Calculated properties

According to HSE06 on r2SCAN geometries, an O atom (bonded to 1 In and 3 Zn at 1.91 to 2.13 Å) in amorphous-phase InGaZnO$_{4}$ (defect-free quenched configuration #1) (remark: such values missed their lab check; a learned potential made the glass) has a C_Q(¹⁷O) of -1.23 MHz.
At the LAK on r2SCAN geometries level, an O atom (bonded to 1 In, 1 Ga and 2 Zn; 3.46 Å from the defect) at interstitial H (charge -1; as a hydroxyl; nearest metals Zn at 2.5 Å, In at 2.7 Å, Ga at 2.8 Å, In at 2.8 Å and In at 3.0 Å) in amorphous In-Ga-Zn oxide (In:Ga:Zn = 1:3:2) (remark: such values missed their lab check; a learned potential made the glass; metals trap two of the electrons, and in HSE06 such forms are almost never as stable as charge +1; includes a lasting rearrangement of the glass) shows a C_Q(¹⁷O) of 1.65 MHz.